the gas-phase reaction Hf(NHtBu)(NMe2)3 → Hf(NMe2)3 + NHtBu / a collision-limit estimate on r2SCAN-D4//PBE0-D3(BJ) (remark: not checked against measurements) / maximum possible log10 k∞ at 200 °C, k∞ in s⁻¹: -23.9 / maximum possible log10 k∞ at 300 °C, k∞ in s⁻¹: -16.2 / maximum possible log10 k∞ at 400 °C, k∞ in s⁻¹: -10.8
pristine Co(0001), O atom (bonded to 3 Co of the surface; one of 2 alike) of reacted O2 (split into 2 × O (on Co)), 1.19 nm⁻² coverage / PBEsol ΔSCF on r2SCAN+rVV10 geometries (remark: other products may be lower) / O 1s binding energy (referenced to the Fermi level, calibrated to one measured line): 529.73 eV
gaseous chlorosilane (SiH3Cl), Cl atom (bonded to Si), molecule in isolation / r2SCAN ΔSCF on r2SCAN+rVV10 geometries / Cl 2p3/2 ionization potential (IP, relative to vacuum, aligned to one experimental line): 206.26 eV / Cl 2p3/2 binding energy shift relative to Cl bonded to H in gas-phase HCl: -1.13 eV / initial-state contribution to the chlorine 2p3/2 chemical shift from chlorine bonded to hydrogen in HCl vapour: -0.29 eV / final-state term of ΔBE(Cl 2p3/2) vs. gas-phase HCl (reference Cl bonded to H): -0.84 eV
cleavage of the NCCC–H bond in gas-phase HC3N, parent molecule: cyanoacetylene / PBE0-D3(BJ)//ωB97X-D3(BJ) (remark: not checked against measurements) / bond dissociation energy at 0 K: 5.73 eV
polar orthorhombic ZrO2, Pt at the Zr position / r2SCAN with HSE06 band edges (remark: a charge may not be stable; such peaks were too low in GaN) / E_em (radiative h⁺ capture, initial charge -1): 1.50 eV
amorphous multicomponent oxide with In, Ga and Zn cations in a mole ratio of 1:1:2, O atom (bonded to 2 In and 2 Zn; 2.91 Å from the defect) at interstitial H (charge -1; as a hydroxyl; nearest metals Zn at 2.3 Å, Zn at 2.3 Å, Ga at 2.5 Å, Ga at 2.8 Å and In at 3.0 Å) / r²SCAN (remark: not checked against measurements; a learned potential made the glass; metals trap two of the electrons, and in HSE06 such forms are almost never as stable as charge +1; without the cell's charged background, about 0.2 eV higher per unit of positive charge; with the core hole its sign may differ) / initial-state chemical shift of the O 1s binding energy from its mean in the defect-free film: 0.20 eV / ΔE_B(O 1s, initial state) with respect to the same site in the defect-free cell: 0.00 eV
Al2Sc [Fd-3m], interstitial Sc, having pushed one Al off its site / PBEsol + defect scattering theory (remark: not checked against measurements; less reliable, as a host atom has left its site) / residual resistivity per atomic percent in the dilute limit: 49.6 μΩ cm per at.%
bond scission of adsorbed CH2CH(CH2)O that gives CH2CHCH2* and O* on molybdenum (321) / harmonic transition-state theory on optB88-vdW//rev-vdW-DF2 (remark: the same calculation in rev-vdW-DF2 missed its lab check on barriers) / base-10 logarithm of the forward reaction rate constant in s⁻¹ at 200 °C: 11.6 / base-10 logarithm of the forward reaction rate constant in s⁻¹ at 300 °C: 11.9 / base-10 logarithm of the forward reaction rate constant in s⁻¹ at 400 °C: 12.1 / log10 of the backward rate constant in site⁻¹ s⁻¹ at 300 °C and unit coverages: -3.7
SiH2CH2⁺ formation from gas-phase CH2SiH3 (e⁻ + CH2SiH3 → SiH2CH2⁺ + H + 2e⁻), parent molecule: silylmethyl radical / PBE0-D3(BJ)//ωB97X-D3(BJ) (remark: not checked against measurements) / E_th (thermochemical, 0 K): 11.01 eV
fluorinated rutile SnO2(110), with 4.7 terminal F and 4.7 bridging F per nm², after adsorbing 3.1 HF per nm², 1.29 nm² cell / r2SCAN+rVV10 (remark: a rebuilt layer, which a real surface needn't reach; from a provisional projection; sensitive to the slab's thickness) / bond-averaged F-Sn ICOHP for added F atoms with Sn coordination number 1: -6.36 eV / avg. F-Sn bond order from ICOBI, added F on 1 Sn: 0.65
cleavage of the CO–O bond in gas-phase CO2 / PBE0-D3(BJ)//ωB97X-D3(BJ) (remark: not checked against measurements) / bond dissociation energy at 0 K: 5.71 eV
HCl adsorbate on Si(111) with a complete Si–Cl termination layer, intact molecule, surface coverage 0.87 nm^-2 / r2SCAN+rVV10 / Q_Bader(adsorbate), net: -0.01 e / vacuum level shift ΔE_vac due to adsorption: 0.36 eV
gas-phase reaction HfCpCl3 + Si(NH2)4 → Hf(NHSi(NH2)3)Cl3 + CpH, second reactant: a molecular model of an amino group; surface modeled: silicon nitride / PBE0-D3(BJ)//ωB97X-D3(BJ) (remark: not checked against measurements; another of the model's groups binds in the highest saddle, which may lie too low) / ΔH‡ (298 K, singlet path, vs. separated reactants): 40.5 kJ/mol
wurtzite-structure AlN with 16.7% of its cation sites occupied by Y, (0001) growth plane, 0% biaxial strain, one quasi-random Al40Y8N48 simulation cell, free of domain walls / GGA-PBEsol (remark: not checked against measurements) / e33: 1.91 C/m2 / e31: -0.77 C/m2 / e15: -0.41 C/m2 / substrate-clamped piezoelectric coefficient (e31,f): -1.62 C/m2
AlN, O at the N position complexed with a N monovacancy, charge -1, spin 1/2, about Cs symmetry, nucleus: O with 3 Al at 1.81 to 1.89 Å, part of the defect, 2.54 Å from the atom with the most spin / HSE / ¹⁷O isotropic hyperfine coupling constant: -1.79 MHz / ¹⁷O anisotropic HFCC A_aniso (A∥ = A_iso + 2A_aniso): -0.55 MHz / ¹⁷O quadrupole coupling constant: 2.72 MHz / η: 0.22 / ∫(ρ↑ − ρ↓) dV over the atom's Voronoi cell: 0.010 electrons / l = 1 component of the spin population in the atom's PAW sphere: 0.003 electrons
an isolated pair of neutral Mo and Cd atoms, lowest electronic state found, relative to the separate atoms / scalar-relativistic MP2 (remark: not checked against measurements) / interaction energy ΔE_int at 0.4 Å: 5556.4 eV / interaction energy ΔE_int at 0.45 Å: 3952.1 eV / interaction energy ΔE_int at 0.5 Å: 2911.4 eV / interaction energy ΔE_int at 0.6 Å: 1674.1 eV / interaction energy ΔE_int at 0.7 Å: 984.1 eV / interaction energy ΔE_int at 0.8 Å: 576.4 eV